DFT results

Formula & Space group & Case & Theory & Remark & Surface energy [J/m2] \\
\hline
MoNb$_{10}$ & C2/m & (001) facet, 6.2 Å slab & MACE-MPA-0 (machine-learned potential) & - & 2.46 \\
LiNbO3-type TiMgO$_3$ & - & (11-20) facet, 5.1 Å slab & PBEsol & - & 1.30 \\
Ti3MoCo2 & P4/mmm & (101) surface, 8.6 Å film & HISS & doubtful: it includes the strain energy of another functional's geometry & 2.78 \\
OsLaRa$_2$O$_6$ & Fm-3m & (110) facet, 12.2 Å slab & PBEsol & not the ground state; doubtful & 1.10 \\
VBaN$_3$ & Cmcm & (100) facet, 6.4 Å slab & r2SCAN & doubtful: it includes the strain energy of another functional's geometry & 1.37 \\
NbTa$_4$ & I4/m & (001) facet, 11.5 Å slab & PBEsol & - & 2.80 \\
Ge$_5$S$_2$Se$_2$Te & R3m & (11-20) facet, 7.8 Å slab & HSE06 & - & 0.16 \\
Au2Ag8In & C2/m & (001) surface, 12.5 Å film & HSE06 & doubtful: it includes the strain energy of another functional's geometry & 1.01 \\
CuYO$_3$ & Pbcm & (010) facet, 12.1 Å slab & HSE06 & - & 1.10 \\
Ag$_3$Te & I4/mmm & (100) facet, 6.4 Å slab & PET-OMAD-S (machine-learned potential) & - & 0.69 \\
IrMnLiO$_6$ & P312 & (11-20) facet, 10.0 Å slab & PBEsol & doubtful & 0.47 \\
lacunar spinel V$_4$GeSe$_8$ & F-43m & (001) facet, 5.0 Å slab & BLYP & doubtful: it includes the strain energy of another functional's geometry & -0.07 \\